First-principles data

When a Be atom occupying a Ga lattice site next to an As atom occupying a N lattice site in GaN (charge 0, spin 1/2, about Cs symmetry, nucleus: Ga with 3 N at 1.92 to 1.93 Å and 1 As at 2.30 Å, 2.3 Å from the atom with the most spin) is calculated with DD-PBE0 on HSE06 geometries (remark: the isotropic part lacks core polarization), the gallium-69 contact hyperfine constant is -36.6 MHz and the b(⁶⁹Ga) (axial hf term, A∥ = a + 2b) is 5.09 MHz.

When a Be atom occupying a Ga lattice site next to a Be atom occupying a Ga lattice site in monoclinic Ga₂O₃ (charge -1, spin 1/2, on the Ga site with 4 O at a mean 1.84 Å and the Ga site with 4 O at a mean 1.84 Å, about Cs symmetry, nucleus: Ga with 4 O at 1.83 to 1.87 Å, 3.45 Å from the atom with the most spin, mean of 2 alike) is calculated with HSE06 hybrid DFT (remark: the isotropic part lacks core polarization), the gallium-69 contact hyperfine constant is -7.31 MHz and the b(⁶⁹Ga) (axial hf term, A∥ = a + 2b) is 0.43 MHz.